DFT results

intermetallic Y2Fe2Co15 (R-3m, #166) was studied in r2SCAN with spin–orbit coupling, where its MAE density equals 0.85 MJ/m³, its magnetic anisotropy energy (MAE) equals 0.075 meV per magnetic atom, its magnetic anisotropy field HK equals 1.5 T, its dimensionless magnetic hardness (κ) equals 0.70 and its upper bound on (BH)_max equals 430 kJ/m³.